4H-SiC slab with SiO2-covered polar surfaces, Si atom (bonded to 3 O at 1.64 to 1.66 Å and 1 Si at 2.49 Å; 1.3 Å from the defect's centre; 4.6 Å into the amorphous SiO2 from the interface at the C face (000-1) of 4H-SiC) at an O vacancy (charge 0; 4.3 Å into the amorphous SiO2 from the interface at the C face (000-1) of 4H-SiC) in a stack by r2SCAN ΔSCF on HSE06 geometries (remark: atoms' shifts narrowly missed their lab check; one small model of the interface; the frozen core made Si's shifts 12% too large in test molecules; includes this model's interface dipole) -> Si 2p CLS vs. the mean BE inside defect-free 4H-SiC 1.79 eV
SiO2 on Si(001) (model 3), Si atom (bonded to 4 Si at 2.45 to 2.50 Å; 1.7 Å from the defect's centre; 3.4 Å into the Si from the interface) at a Si vacancy with added H (charge -1; 3.0 Å into the Si from the interface) in a stack by HSE06 ΔSCF (remark: atoms' shifts narrowly missed their lab check; one small model of the interface; atoms move off their sites; the frozen core made Si's shifts 12% too large in test molecules) -> Si 2p CLS vs. the average BE inside defect-free Si -0.33 eV
monoclinic HfO2(001) on amorphous SiO2, Si atom (bonded to 3 O at 1.60 to 1.64 Å and 1 N at 1.85 Å; bonded to the added N; 1.3 Å into the amorphous SiO2 from the interface) at an O vacancy with added N (charge +3; 0.6 Å into the amorphous SiO2 from the interface) in a stack by HSE06 ΔSCF (remark: atoms' shifts narrowly missed their lab check; one small model of the interface; includes a wider rearrangement of the stack; atoms move off their sites; the atoms were relaxed in a higher electronic state; the frozen core made Si's shifts 12% too large in test molecules) -> Si 2p core-level shift relative to the same atom in the defect-free structure 1.23 eV